First-principles data

Calculations on SiCl3CH3 adsorbed on Co/Si-terminated CoSi(100) with optB88-vdW//rev-vdW-DF2 (remark: the same calculation in rev-vdW-DF2 missed its lab check; an adsorbed state has a lower form, perhaps behind a barrier) yield an adsorption energy (negative if bound) of -0.78 eV and a formation energy (against CH4(g), SiH4(g), HCl(g) and H2(g)) of -3.23 eV.
With transition-state theory on rev-vdW-DF2//r2SCAN+rVV10, we obtain for the reaction Ru(PhEt)(Et-chd) → Ru(PhEt)* + Et-chd (Ru(PhEt)(Et-chd) = (1-ethyl-1,4-cyclohexadiene)(ethylbenzene)ruthenium) on amorphous HfO₂ with 6.7 OH/nm² (supercell area 1.19 nm², p_gas = 10 Pa) (remark: this method missed its lab check on sticking probabilities; a higher saddle may lie on the way; a lower path may exist; a structure isn't fully relaxed; crowded by its periodic images; one patch of a glass that a learned potential made; the saddle may be that of another motion; with estimated vibrations) a log10 of the rate constant of the reaction from the adsorbed state in s⁻¹ (250 °C) of -13.7.
With HSE06 hybrid DFT, we obtain for an N dangling bond (backed by two Si) with O in place of the N near the interface of Si4O5N2 on Si(001) (3.7 Å into the amorphous Si4O5N2 from interface 2) (remark: one site in one model; not checked against measurements) a passivation reaction energy (negative if exothermic) exchanging atoms with O2 molecules and N2 molecules (Fermi level at mid-gap of Si) of -4.65 eV.
Calculations on an isolated Mo atom adsorbed on Rh(111) covered by two pseudomorphic Ru overlayers with DFT (PBEsol) (remark: not checked against measurements; the added element's arrangement is assumed) yield a hopping diffusion barrier in the easiest direction of 0.607 eV.